Simulation summary

orthorhombic manganese orthovanadate
functional: r2SCAN+U
theoretical smallest direct band-gap energy Eg,dir: 2.06 eV

zinc-blende BePo (F-43m)
functional: HSE06 hybrid DFT
theoretical smallest direct band-gap energy Eg,dir: 2.50 eV
theoretical band gap including spin-orbit coupling: 1.38 eV